MnPt5 in Cmmm by PET-OMat-S (machine-learned potential) (remark: without LO-TO splitting) => ω_max(Γ) 199 cm-1
La2Al2Se in R-3m, (10-11) facet, film thickness 14.9 Å by r2SCAN => nearest-neighbor distance averaged over all atoms 2.871 Å, height difference between the highest and lowest nuclei in the film 13.79 Å, shortest nearest-neighbor distance 2.551 Å
RuAg6Pd2 in Immm by TM => net spin moment 0.22 μ_B/atom
ZrCuGeAs in P4/nmm by r2SCAN => ΔEf -0.67 eV per atom